Calculations on the transition state for protolytic cleavage in the gas-phase reaction of VOCl3 and (CH3)2NNH2 to form VO(CH3N(CH3)NH)Cl2 plus HCl (on the singlet potential energy surface) with ωB97X-D3(BJ) yield an imaginary frequency magnitude of 190 cm^-1 and a Hirshfeld fragment charge (first reactant) of -0.49 e.
Calculations on the transition state of the gas-phase protolysis Ir(Me-amd)(CO)2 + HCOOH → Ir(HCOO)(CO)2 + HMe-amd (singlet path; HMe-amd: N,N'-dimethylacetamidine, Me-amd: N,N'-dimethylacetamidinate) with ωB97X-D3(BJ) yield an imaginary frequency magnitude of 53 cm^-1 and a Hirshfeld fragment charge (first reactant) of 0.33 e.
Calculations on the transition state of the gas-phase silylation Mo((CH3)3CN)2Cl2 + Si2H6 → Mo((CH3)3CN)2(SiH3)Cl + SiH3Cl (on the singlet potential energy surface) with ωB97X-D3(BJ) yield an imaginary frequency magnitude of 86 cm^-1, a molybdenum–silicon interatomic distance for the additional bond joining the reactants of 2.77 angstrom, a Mayer bond order (MBO) of the additional Mo–Si bond linking the reactants of 0.38, a d(N–Si) of the shorter extra bond linking the two reactants of 2.66 angstrom, a bond order (Mayer) of the shorter extra nitrogen–silicon bond joining the two reactants of 0.13 and a length of the longer additional bond between the reactants (N-Si) of 2.72 angstrom.
Calculations on the transition state of the gas-phase protolysis Si(CH3)3(N(CH3)2) + HBr → SiBr(CH3)2(N(CH3)2) + CH4 (on the singlet potential energy surface) with ωB97X-D3(BJ) yield an imaginary frequency magnitude of 366 cm^-1, a silicon–hydrogen interatomic distance for the additional bond joining the reactants of 1.94 angstrom, a Mayer bond order (MBO) of the additional Si–H bond linking the reactants of 0.13 and a Hirshfeld fragment charge (first reactant) of 0.40 e.
With ωB97X-D3(BJ), we obtain for the Si(OCH3)4 + HCOOH → Si(OCH3)3(OCHO) + CH3OH TS (protolysis, gas phase) (on the singlet potential energy surface) an imaginary frequency magnitude of 56 cm^-1 and a Hirshfeld fragment charge (first reactant) of 0.02 e.
Calculations on the transition state of the gas-phase abstraction W(CH3)6 + OH → W(CH2)(CH3)5 + H2O (doublet path) with ωB97X-D3(BJ) yield an imaginary frequency magnitude of 308 cm^-1, a Hirshfeld fragment charge (first reactant) of 0.05 e and a fragment spin population of reactant 1 of 0.26.
Calculations on the TS for the homogeneous vapor-phase exchange of ligands that converts SiH2Br2 and BH3 into SiH3Br and BH2Br (on the singlet potential energy surface) with ωB97X-D3(BJ) yield an imaginary frequency magnitude of 183 cm^-1, a silicon–boron interatomic distance for the additional bond joining the reactants of 2.28 angstrom, a Mayer bond order (MBO) of the additional Si–B bond linking the reactants of 0.30 and a Hirshfeld fragment charge (first reactant) of 0.12 e.
Calculations on the transition state of the gas-phase protolysis MoO2(NH2)Br + NH3 → MoO2(NH2)2 + HBr (singlet path) with ωB97X-D3(BJ) yield an imaginary frequency magnitude of 486 cm^-1 and a Hirshfeld fragment charge (first reactant) of -0.09 e.
With ωB97X-D3(BJ), we obtain for the TS for the homogeneous vapor-phase exchange of ligands that converts Ti(CH3)Cl3 and Zn(C2H5)2 into Ti(C2H5)(CH3)Cl2 and Zn(C2H5)Cl (on the singlet potential energy surface) an imaginary frequency magnitude of 34 cm^-1, a titanium–zinc interatomic distance for the additional bond joining the reactants of 2.77 angstrom, a Mayer bond order (MBO) of the additional Ti–Zn bond linking the reactants of 0.14, a titanium–hydrogen interatomic distance for the additional bond joining the reactants of 2.17 angstrom, a Mayer bond order (MBO) of the additional Ti–H bond linking the reactants of 0.12 and a Hirshfeld fragment charge (first reactant) of -0.13 e.
With ωB97X-D3(BJ), we obtain for the transition state of the gas-phase ligand exchange Rh(hfac)(CO)2 + Si2H6 → RhH(CO)2 + CF3C(O)CHC(CF3)OSiH2SiH3 (singlet path, step 1 of 2; hfac: hexafluoroacetylacetonate) an imaginary frequency magnitude of 121 cm^-1, a rhodium–silicon interatomic distance for the additional bond joining the reactants of 2.62 angstrom, a Mayer bond order (MBO) of the additional Rh–Si bond linking the reactants of 0.41 and a Hirshfeld fragment charge (first reactant) of 0.01 e.
Calculations on the transition state of the gas-phase silylation MoH2(EtCp)2 + SiH4 → MoH2(EtCp)(SiH3) + EtCpH (singlet path; EtCpH: 1-ethylcyclopentadiene) with ωB97X-D3(BJ) yield an imaginary frequency magnitude of 697 cm^-1, a molybdenum–hydrogen interatomic distance for the additional bond joining the reactants of 1.72 angstrom, a Mayer bond order (MBO) of the additional Mo–H bond linking the reactants of 0.51, a hydrogen–silicon interatomic distance for the additional bond joining the reactants of 2.04 angstrom, a Mayer bond order (MBO) of the additional H–Si bond linking the reactants of 0.19 and a Hirshfeld fragment charge (first reactant) of 0.19 e.
With ωB97X-D3(BJ), we obtain for the transition state of the gas-phase ligand exchange Ti(N(CH3)2)3Cp + Zn(C2H5)2 → Ti(N(CH3)2)2(C2H5)Cp + Zn(N(CH3)2)(C2H5) (on the singlet potential energy surface) an imaginary frequency magnitude of 46 cm^-1 and a Hirshfeld fragment charge (first reactant) of -0.05 e.
With B3LYP-D4/C-PCM, we obtain for the second transition state in the aqueous cleavage of the Si-N bond of Si(NH2)3-NHSiF3 (a cluster model of silicon nitride) by HF with H3O⁺ (3 further explicit waters, etchant at 1 mol/L, its parts already together, associative path; at this point: 2 H transfers) an imaginary frequency magnitude of 471 cm^-1.
Calculations on the transition state of the gas-phase protolysis Rh(EtCp)(cod) + N2H4 → Rh(NH2NH)(cod) + EtCpH (singlet path; EtCpH: 1-ethylcyclopentadiene, cod: 1,5-cyclooctadiene) with ωB97X-D3(BJ) yield an imaginary frequency magnitude of 722 cm^-1 and a Hirshfeld fragment charge (first reactant) of 0.08 e.
With ωB97X-D3(BJ), we obtain for the transition state of the gas-phase protolysis TaH3Cp2 + N2H4 → TaH3(NH2NH)Cp + CpH (on the singlet potential energy surface) an imaginary frequency magnitude of 1050 cm^-1 and a Hirshfeld fragment charge (first reactant) of -0.21 e.
With ωB97X-D3(BJ), we obtain for the transition state of the gas-phase protolysis MoO(CH3O)Cl3 + CH3OH → MoO(CH3O)2Cl2 + HCl (singlet path) an imaginary frequency magnitude of 766 cm^-1 and a Hirshfeld fragment charge (first reactant) of -0.05 e.